Simulation summary

Task: estimate the DFT (r2SCAN) result for TiMnAs (#189).
Answer: largest atomic moment 3.03 μB and size of the spin polarisation at Fermi level 7 %

Q: What does DFT (PBE) give for Ba3Mn2O8 (R-3m)?
A: The largest atomic moment is 1.35 μB, the magnetisation is 0.00 T and the lead of parallel spins over the best other order is -6 meV per magnetic atom.

Task: estimate the DFT (r2SCAN) result for YCu3Al4O12 (#204).
Answer: density 5.36 g/cm³ and cohesive energy 5.61 eV/atom

Task: estimate the HSEsol result for Rb2Pt3Se4 (#69).
Answer: calculated band gap 1.92 eV

Task: estimate the r2SCAN+rVV10 result for U2AsP (#15).
Answer: volume 23.7 Å³/atom

Task: estimate the DFT (r2SCAN) result for CsInH4 (#121).
Answer: net moment 0.00 μB/atom

Task: estimate the DFT (r2SCAN) result for Mn5FeOsIr3 (I41md).
Answer: energy of formation -0.26 eV/atom

Q: What does DFT (PBE) give for Y2Pt2Sn (P4/mbm)?
A: The density is 10.23 g/cm³, the energy above competing phases is 34 meV/atom, the cohesive energy is 5.65 eV/atom and the states at Fermi level is 0.46 per eV per atom.

Q: What does r2SCAN+rVV10 give for RbBaGaThTe5 (#36)?
A: The energy of formation is -1.30 eV/atom.

Q: What does HSE06+D3 give for HgAuSBr (#51)?
A: The calculated band gap is 1.57 eV.

Q: What does DFT (r2SCAN) give for ZrTlGeTe (#129)?
A: The calculated band gap is 0.00 eV.

Task: estimate the r2SCAN+rVV10 result for SiBrF3 (P21).
Answer: energy of formation -2.76 eV/atom

Q: What does r2SCAN+rVV10 give for CsInI2 (#225)?
A: The net moment is 0.00 μB/atom.

Task: estimate the DFT (r2SCAN) result for Fe3Sc3Ga2Se12 (#173).
Answer: volume 24.9 Å³/atom

Task: estimate the DFT (r2SCAN) result for potassium tetrafluoroiodate (KIF4) (#140).
Answer: net moment 0.00 μB/atom

Q: What does DFT (PBE) give for La3S4 (#220) (spin polarization neglected)?
A: The shear modulus is 27 GPa and the Young's modulus is 72 GPa.

Q: What does r2SCANh give for tetragonal bismuth oxyiodide (#129)?
A: The calculated least direct gap is 2.74 eV, the calculated band gap with spin-orbit coupling is 2.00 eV, the density is 7.63 g/cm³ and the energy above competing phases is -20 meV/atom.
Measurements on it find a smallest direct gap of 1.94 eV (298 K, optical absorption), a band gap of 1.73 eV and a density of 7.922 g/cm³.

Q: What does DFT (PBEsol) give for Rh2Pd (#164)?
A: The net moment is 0.00 μB/atom.

Task: estimate the r2SCAN+U result for Cr2TeO6 (#18).
Answer: net moment 0.00 μB/atom

Q: What does DFT (PBE) give for CrMnB4 (#187)?
A: The density is 5.24 g/cm³, the energy above competing phases is 94 meV/atom, the cohesive energy is 5.81 eV/atom and the states at Fermi level is 0.55 per eV per atom.

Task: estimate the r2SCAN+U result for MgFeMo2O8 (#1).
Answer: volume 12.9 Å³/atom

Q: What does DFT (r2SCAN) give for KTaSe3 (#14)?
A: The energy of formation is -1.11 eV/atom.

Q: What does r2SCAN+rVV10 give for Sr8Fe2As2Se7 (#12)?
A: The volume is 27.8 Å³/atom.

Task: estimate the DFT (r2SCAN) result for Hf3NiIr2Al3 (P-62m).
Answer: energy of formation -0.91 eV/atom